compound & symmetry & theory & shear elastic modulus [GPa] & E-modulus [GPa] & Poisson's ratio (μ) & mass density [g cm⁻³] & bulk modulus [GPa] & universal anisotropic index & experimental value \\
\hline
Y6Bi3Sb2Te & C2/m, monoclinic & r²SCAN+rVV10 & 39.9 & 98.9 & 0.24 & 7.00 & 63.6 & 1.1 & - \\
Y2FeAuC & P4/mmm, tetragonal & r2SCAN & 58.8 & 150 & 0.27 & 7.93 & 109 & 0.83 & - \\
CuMg14NiO16 & Pmmm, orthorhombic & r²SCAN+U & 126 & 302 & 0.20 & 4.01 & 170 & 0.16 & - \\
Sr2Pd3AuZn4 & P-4m2, tetragonal & r2SCAN & 18.0 & 50.1 & 0.39 & 7.88 & 77.7 & 2.1 & - \\
LaPt6Ge3Si & P-6m2 & r2SCAN & 38.9 & 109 & 0.40 & 14.1 & 185 & 0.58 & - \\
telluronevskite (Bi3TeSe2) & - & r²SCAN+rVV10 & 18.7 & 47.4 & 0.27 & 7.98 & 31.8 & 1.8 & - \\
GdOBr & P4/nmm, tetragonal & r²SCAN+rVV10 & 29.8 & 71.6 & 0.20 & 6.89 & 24.9 & 4.0 & - \\
Ba3InBi3 & Cmce, orthorhombic & r²SCAN+rVV10 & 14.3 & 37.1 & 0.30 & 6.53 & 30.2 & 0.43 & - \\
AgCoSe4 & P2/m, monoclinic & r2SCAN & 33.0 & 80.9 & 0.23 & 6.45 & 46.7 & 0.89 & - \\
ScNi5 & P6/mmm, hexagonal & r2SCAN & 85.6 & 221 & 0.29 & 7.50 & 177 & 0.15 & - \\
SrCu2BS4 & I-42m, tetragonal & r2SCAN & 36.6 & 95.0 & 0.30 & 4.19 & 73.6 & 0.59 & - \\
Zn3Mn9O16 & P-4m2, tetragonal & r²SCAN+U & 59.6 & 158 & 0.33 & 5.13 & 150 & 0.74 & - \\
CuSO4·3H2O & Cc, monoclinic & r2SCAN & 19.8 & 51.8 & 0.31 & 2.69 & 42.9 & 1.1 & density 2.68 g/cm³ (bonattite, calculated from X-ray cell) \\
SrY2Mg9 & R-3m, rhombohedral & r2SCAN & 25.7 & 62.9 & 0.22 & 2.49 & 37.7 & 0.04 & - \\
Cu2AuF6 & P-1, triclinic & r2SCAN & 7.0 & 19.5 & 0.39 & 5.99 & 24.4 & 16 & - \\
C12H10MnN4O10 & C2/c, monoclinic & r²SCAN+rVV10 & 14.3 & 36.5 & 0.28 & 2.05 & 26.0 & 1.2 & - \\
ScNiGa5 & P4/mmm, tetragonal & r2SCAN & 49.2 & 126 & 0.29 & 6.73 & 97.8 & 0.40 & - \\
δ-AuSn & - & r2SCAN & 23.1 & 63.7 & 0.38 & 11.4 & 85.4 & 1.1 & Young's modulus 71 GPa (δ, bulk specimen, resonance), Poisson's ratio 0.3 (δ, polycrystal, resonance), density 11.74 g/cm³ (δ, NiAs type) \\
MoSeCl3 & C2/c, monoclinic & r²SCAN+U+rVV10 & 8.6 & 22.2 & 0.29 & 3.78 & 16.7 & 3.5 & - \\
Ca2Sc2CBi2 & I4/mmm, tetragonal & r2SCAN & 41.6 & 102 & 0.22 & 5.84 & 59.6 & 0.89 & - \\
Sc3Mg2Ga4 & C2/m, monoclinic & r2SCAN & 47.5 & 117 & 0.23 & 4.51 & 69.9 & 0.66 & - \\
CaTi4Te8 & R-3m, rhombohedral & r²SCAN+rVV10 & 19.4 & 48.2 & 0.25 & 5.41 & 29.6 & 1.2 & - \\
HfRhPdPt & Pmmm, orthorhombic & r2SCAN & 103 & 269 & 0.30 & 15.5 & 228 & 0.36 & - \\
La4GeSb2Te & P2/m, monoclinic & r²SCAN+rVV10 & 32.9 & 82.9 & 0.26 & 6.18 & 58.0 & 1.6 & - \\